Calculated properties

Compound; Space group; System; Functional; Remark; CBM depth below vacuum [eV]
Ag4SiSe4(010) slab; No. 8; slab thickness = 8.8 Å; HISS; -; 5.18
ordered In0.8Ga0.2P(100) slab; No. 119; slab thickness = 8.2 Å; r²SCAN; -; 3.89
LiO(110) slab; No. 62; slab thickness = 7.9 Å; GGA-PBEsol; -; 2.36
TaTlRa2O6(110) slab; No. 225; slab thickness = 6.0 Å; HSE06; -; 4.38
InCsBr3(10-10) slab; No. 148; slab thickness = 7.0 Å; GAM; -; 3.49
MnCs2Cl6(110) slab; No. 225; slab thickness = 10.7 Å; WC; -; 5.17
SnGeSeTe; Cc; (010) surface, 8.4 Å film; HISS; -; 4.00
Hg3Zn2Te5; C2; (100) surface, 10.0 Å film; HISS; -; 3.78
GeP; No. 166; nanosheet, thickness 1 layer; HISS; -; 4.18
NbTiO4(110) slab; No. 109; slab thickness = 9.4 Å; r²SCAN; -; 4.56
CaFAt; No. 129; nanosheet, thickness 1 layer; r2SCAN+D3(BJ); -; 2.02
Al4CdAs4Se(11-20) slab; No. 160; slab thickness = 8.1 Å; LDA; -; 4.29
ordered Ga0.4Al0.6Sb(100) slab; No. 119; slab thickness = 8.7 Å; GGA-PBEsol; -; 4.13
AlCsH2(100) slab; No. 63; slab thickness = 11.9 Å; r²SCAN; -; 1.42
Al2Si2O7; -; (010) film, about 12 Å thick (on the ordered crystal's own axes); GGA-PBEsol; -; 2.96
AlWO4(110) slab; No. 12; slab thickness = 14.5 Å; HSE03; -; 4.27
Sn2Pb3SSe4(100) slab; No. 139; slab thickness = 8.5 Å; LDA; -; 3.86
HfSnSSe3; -; neutral S-on-Sn antisite in a sheet, 24-atom cell; HSE06; doubtful; 5.15
TlBaSb(11-20) slab; No. 186; slab thickness = 9.7 Å; vdW-DF3-opt2; -; 2.94
MgBaS2; -; slab model of the (001) surface, ~9 Å thick, indexed on the ordered crystal's axes, outermost Ba replaced by Ca; GGA-PBEsol; -; 2.92
TiGeO4(100) slab; No. 12; slab thickness = 9.3 Å; HSE12s; -; 3.56
Pb3SeTe2(100) slab; No. 59; slab thickness = 4.5 Å; LDA; -; 3.63
ordered BiSbS0.5Te2.5; No. 8; nanosheet, number of layers: 2; rev-vdW-DF2; -; 4.74
MoSn2O6; P42/mnm; (001) surface, 9.7 Å film; HSE06; doubtful: this k-mesh is coarse for a metal; 4.03
TiSi2C3; P3m1; (11-20) surface, 9.4 Å film; HSE06; -; 3.61
Cd3S2Te(010) slab; No. 43; slab thickness = 12.8 Å; HSE06; -; 4.05
PtCaH4(100) slab; No. 71; slab thickness = 7.7 Å; TM; -; 3.59
Sr2RaS3(10-10) slab; No. 164; slab thickness = 11.3 Å; HISS; -; 2.44
ordered Mg0.4Cd0.6S0.8Se0.2(11-20) slab; No. 160; slab thickness = 6.2 Å; HSE06; -; 3.42
ordered In0.4Ga0.6As0.4Sb0.6(100) slab; No. 44; slab thickness = 6.5 Å; HSE06; -; 4.46
ZnAl2Se4; I-42m; (101) surface, 9.7 Å film; r²SCAN; -; 3.77
TaO2I; No. 63; nanosheet, number of layers: 2; r2SCAN+D3(BJ); -; 4.80